Calculated properties

At the r²SCAN+SOC level, Ta3Ir6Cu2Au [#71] (remark: doubtful: it includes the strain energy of another functional's geometry) shows an energy of mixing ΔE_mix (reference states: TaIr2Cu and TaIr2Au, both in space group I4/mmm) of 2.474 meV atom⁻¹.